DFT results

compound	symmetry	system	theory	result
trigonal Cu2CdSnO4 (copper cadmium tin oxide)	P-3m1	-	PBEsol	volume per atom 14 Å3/atom
orthorhombic Hf2ZrTiS8 (hafnium zirconium titanium sulfide)	Pmm2	at a pressure of 4.5 GPa	PBEsol	hole conductivity effective mass (directional harmonic mean) 0.309 m0